Computed values

Calculations on a neutral Si vacancy (site 7 of 8) in GeSi4C2 [Cm] (42-atom cell, from the pure elements) with PET-MAD-S 1.6 (machine-learned potential) yield a formation energy of 2.82 eV.

Calculations on a neutral missing Si atom (VSi) (next to 3 Si and 1 Sn) in ordered Sn0.6Ge0.1Si0.3 [R3m, no. 160] (30 atoms per supercell, pure elements as reference) with HSE06 (remark: doubtful: it includes the strain energy of another functional's geometry) yield a formation energy of 2.24 eV.

With HSE06, we obtain for neutral interstitial O (O(i)) in Zn3Pd2PtMg3 [P-62m, no. 189] (27 atoms per supercell, pure elements as reference) (remark: doubtful: it includes the strain energy of another functional's geometry) a formation energy of -1.90 eV.

With r2SCAN, we obtain for a neutral missing Bi atom (VBi) in InBi2Se4Cl [C2/m, no. 12] (24 atoms per supercell, pure elements as reference) a formation energy of 3.67 eV.

Calculations on a neutral missing O atom (VO) in sodalite-type zinc monoxide (Zn-rich case, periodic cell with 24 atoms) with r2SCAN yield a formation energy of 1.01 eV.

Calculations on a neutral missing Mg atom (VMg) in InPdTiMg [P4mm, no. 99] (32 atoms per supercell, pure elements as reference) with N12 (remark: doubtful: it includes the strain energy of another functional's geometry) yield a formation energy of 1.57 eV.

With MS1, we obtain for a neutral Ge-on-Se antisite in Ge5S2SeTe2 [P1] (50-atom cell, from the pure elements) (remark: doubtful: it includes the strain energy of another functional's geometry) a formation energy of 1.26 eV.

With r2SCAN+SOC, we obtain for a neutral Rh-on-Pd antisite (RhPd) in AlCuPdRh [F-43m, no. 216] (32 atoms per supercell, pure elements as reference) a formation energy of 0.29 eV.

With HSE06, we obtain for neutral interstitial Pt (Pt(i)) in In4Pt3 [R-3m, no. 166] (In-rich case, periodic cell with 28 atoms) (remark: doubtful: it includes the strain energy of another functional's geometry) a formation energy of 0.99 eV.

Calculations on a neutral missing In atom (VIn) in InAu5Mn [P4/mmm, no. 123] (28 atoms per supercell, pure elements as reference) with HSE06 (remark: doubtful: it includes the strain energy of another functional's geometry) yield a formation energy of 1.45 eV.

Calculations on a neutral As-on-In antisite (AsIn) (site 2 of 2) in Al5In2As7 [Cm, no. 8] (42 atoms per supercell, pure elements as reference) with LDA (remark: doubtful: it includes the strain energy of another functional's geometry) yield a formation energy of 1.62 eV.

With r2SCAN+SOC, we obtain for a neutral missing Ba atom (VBa) in Al6RhBa [P4/mmm, no. 123] (32 atoms per supercell, pure elements as reference) (remark: doubtful) a formation energy of 3.19 eV.